First-principles data

Crystal & System & Theory & Remark & Result \\
\hline
low-density non-crystalline InGaZnO4 (mass density 5.53 g/cm³) & Zn atom (bonded to 4 O; 3.28 Å from the defect) at an O vacancy (charge 0; the missing O was bonded to 1 Ga and 2 Zn; nearest metals Zn at 1.7 Å, Ga at 1.9 Å, Zn at 2.5 Å, Zn at 3.3 Å and Ga at 3.8 Å) & r2SCAN meta-GGA & not checked against measurements; a learned potential made the glass; it may ionize in a larger cell; with the core hole its sign may differ & initial-state zinc 1s core-electron binding energy minus its mean value in the film without defects -0.49 eV; defect-induced initial-state shift in the Zn 1s binding energy of the same atom -0.09 eV \\
amorphous 3:1:2 indium-gallium-zinc oxide & Zn atom (bonded to 4 O; 3.31 Å from the defect) at interstitial H (charge -1; as a hydroxyl; nearest metals Ga at 2.4 Å, In at 2.6 Å, In at 2.7 Å, Zn at 3.3 Å and In at 3.6 Å) & r2SCAN meta-GGA & not checked against measurements; a learned potential made the glass; it may ionize in a larger cell; metals trap two of the electrons, and in HSE06 such forms are almost never as stable as charge +1; without the cell's charged background, about 0.2 eV higher per unit of positive charge; with the core hole its sign may differ & initial-state zinc 1s core-electron binding energy minus its mean value in the film without defects -0.33 eV; defect-induced initial-state shift in the Zn 1s binding energy of the same atom 0.01 eV \\
amorphous 5:1:6 indium-gallium-zinc oxide & Zn atom (with a share of the trapped electrons; neighbours O at 1.93, 2.03 and 2.08 Å; nearest metal In at 2.59 Å; 4.19 Å from the defect) at interstitial H (charge -1; as a hydroxyl; nearest metals In at 2.6 Å, Zn at 2.6 Å, In at 2.7 Å, Zn at 2.7 Å and In at 2.8 Å) & r2SCAN meta-GGA & not checked against measurements; a learned potential made the glass; the structure isn't a minimum in HSE06; it may ionize in a larger cell; metals trap two of the electrons, and in HSE06 such forms are almost never as stable as charge +1; without the cell's charged background, about 0.2 eV higher per unit of positive charge; with the core hole its sign may differ & initial-state zinc 1s core-electron binding energy minus its mean value in the film without defects 0.77 eV; defect-induced initial-state shift in the Zn 1s binding energy of the same atom 0.64 eV \\
amorphous In-Ga-Zn oxide (In:Ga:Zn = 3:1:1) & Zn atom (bonded to 5 O; 3.14 Å from the defect) at an O vacancy holding two H (charge +2; as one H on metal and a hydroxyl; the missing O was bonded to 2 In and 2 Zn; nearest metals In at 2.0 Å, Zn at 2.2 Å, In at 2.4 Å, Zn at 2.7 Å and Zn at 3.1 Å) & r2SCAN meta-GGA & not checked against measurements; a learned potential made the glass; without the cell's charged background, about 0.2 eV higher per unit of positive charge; with the core hole its sign may differ & initial-state zinc 1s core-electron binding energy minus its mean value in the film without defects 0.29 eV; defect-induced initial-state shift in the Zn 1s binding energy of the same atom 0.15 eV \\
amorphous gallium zinc oxide with an atomic Ga:Zn ratio of 5:1 & Zn atom (bonded to 3 O; to 4 O without the defect; 3.23 Å from the defect) at an O vacancy holding two H (charge +2; as one H on metal and a hydroxyl; the missing O was bonded to 2 Ga and 2 Zn; nearest metals Ga at 1.8 Å, Zn at 2.2 Å, Ga at 2.3 Å, Zn at 2.5 Å and Ga at 3.2 Å) & r2SCAN meta-GGA & not checked against measurements; a learned potential made the glass; without the cell's charged background, about 0.2 eV higher per unit of positive charge; with the core hole its sign may differ & initial-state zinc 1s core-electron binding energy minus its mean value in the film without defects 0.78 eV; defect-induced initial-state shift in the Zn 1s binding energy of the same atom 0.67 eV \\
amorphous 1:1:2 indium-gallium-zinc oxide & Zn atom (bonded to 4 O; 3.98 Å from the defect) at interstitial H (charge -1; as H on metal; nearest metals Zn at 1.7 Å, Ga at 1.7 Å, Zn at 2.9 Å, Zn at 3.0 Å and In at 3.3 Å) & r2SCAN meta-GGA & not checked against measurements; a learned potential made the glass; usually not the lowest form at this charge; includes a lasting rearrangement of the glass; without the cell's charged background, about 0.2 eV higher per unit of positive charge; with the core hole its sign may differ & initial-state zinc 1s core-electron binding energy minus its mean value in the film without defects 0.31 eV; defect-induced initial-state shift in the Zn 1s binding energy of the same atom 0.12 eV \\
amorphous 1:3:2 indium-gallium-zinc oxide & Zn atom (bonded to 4 O; 3.90 Å from the defect) at an O vacancy holding one H (charge +1; as H on metal; the missing O was bonded to 1 In and 2 Ga; nearest metals Ga at 1.9 Å, Ga at 1.9 Å, In at 2.7 Å, Zn at 3.4 Å and In at 3.5 Å) & r2SCAN meta-GGA & not checked against measurements; a learned potential made the glass; without the cell's charged background, about 0.2 eV higher per unit of positive charge; with the core hole its sign may differ & initial-state zinc 1s core-electron binding energy minus its mean value in the film without defects 0.65 eV; defect-induced initial-state shift in the Zn 1s binding energy of the same atom 0.10 eV \\
amorphous indium zinc oxide with an atomic In:Zn ratio of 1:2 & Zn atom (bonded to 4 O and 1 H; to 4 O without the defect; 1.77 Å from the defect) at interstitial H (charge -1; as H on metal; nearest metals Zn at 1.7 Å, Zn at 1.7 Å, Zn at 1.8 Å, Zn at 2.8 Å and In at 3.2 Å) & r2SCAN meta-GGA & not checked against measurements; a learned potential made the glass; it may ionize in a larger cell; usually not the lowest form at this charge; without the cell's charged background, about 0.2 eV higher per unit of positive charge; with the core hole its sign may differ & initial-state zinc 1s core-electron binding energy minus its mean value in the film without defects -0.06 eV; defect-induced initial-state shift in the Zn 1s binding energy of the same atom -0.23 eV \\
amorphous gallium zinc oxide with an atomic Ga:Zn ratio of 1:1 & Zn atom (bonded to 4 O; 3.30 Å from the defect) at interstitial H (charge -1; as H on metal; nearest metals Zn at 1.7 Å, Zn at 1.9 Å, Ga at 2.4 Å, Ga at 3.2 Å and Zn at 3.3 Å) & r2SCAN meta-GGA & not checked against measurements; a learned potential made the glass; usually not the lowest form at this charge; without the cell's charged background, about 0.2 eV higher per unit of positive charge; with the core hole its sign may differ & initial-state zinc 1s core-electron binding energy minus its mean value in the film without defects 0.04 eV; defect-induced initial-state shift in the Zn 1s binding energy of the same atom -0.18 eV \\
amorphous In-Ga-Zn oxide (In:Ga:Zn = 2:1:3) & Zn atom (neighbours O at 1.89, 1.90, 1.98 and 2.16 Å; nearest metal Zn at 3.00 Å), defect-free, quenched sample 1 & r2SCAN meta-GGA & not checked against measurements; a learned potential made the glass & initial-state zinc 1s core-electron binding energy minus its mean value in the film without defects -0.09 eV \\
amorphous gallium zinc oxide with an atomic Ga:Zn ratio of 1:5 & Zn atom (with a share of the trapped electrons; neighbours O at 1.95 and 2.11 Å; H at 2.01 Å; nearest metal Ga at 2.39 Å; 1.44 Å from the defect) at an O vacancy holding one H (charge -1; as H on metal; the missing O was bonded to 1 Ga and 3 Zn; nearest metals Zn at 1.4 Å, Zn at 1.9 Å, Zn at 2.0 Å, Ga at 2.3 Å and Zn at 3.3 Å) & r2SCAN meta-GGA & not checked against measurements; a learned potential made the glass; it may ionize in a larger cell; metals trap two of the electrons, and in HSE06 such forms are almost never as stable as charge +1; without the cell's charged background, about 0.2 eV higher per unit of positive charge; with the core hole its sign may differ & initial-state zinc 1s core-electron binding energy minus its mean value in the film without defects 0.94 eV; defect-induced initial-state shift in the Zn 1s binding energy of the same atom 0.91 eV \\
amorphous 1:3:6 indium-gallium-zinc oxide & Zn atom (bonded to 4 O; 3.62 Å from the defect) at interstitial H (charge +1; as a hydroxyl; nearest metals Ga at 2.4 Å, Zn at 2.4 Å, Ga at 2.6 Å, In at 2.9 Å and Ga at 3.1 Å) & r2SCAN meta-GGA & not checked against measurements; a learned potential made the glass; without the cell's charged background, about 0.2 eV higher per unit of positive charge; with the core hole its sign may differ & initial-state zinc 1s core-electron binding energy minus its mean value in the film without defects -0.01 eV; defect-induced initial-state shift in the Zn 1s binding energy of the same atom 0.08 eV \\
amorphous 1:1:4 indium-gallium-zinc oxide & Zn atom (neighbours O at 2.07, 2.10, 2.13 and 2.27 Å; H at 1.67 Å; nearest metal In at 2.80 Å; 1.67 Å from the defect) at an O vacancy holding one H (charge -1; as H on metal; the missing O was bonded to 1 In and 3 Zn; nearest metals Ga at 1.5 Å, In at 1.8 Å, Zn at 2.5 Å, Zn at 2.6 Å and Zn at 3.3 Å) & r2SCAN meta-GGA & not checked against measurements; a learned potential made the glass; metals trap two of the electrons, and in HSE06 such forms are almost never as stable as charge +1; without the cell's charged background, about 0.2 eV higher per unit of positive charge; with the core hole its sign may differ & initial-state zinc 1s core-electron binding energy minus its mean value in the film without defects 0.54 eV; defect-induced initial-state shift in the Zn 1s binding energy of the same atom 0.55 eV \\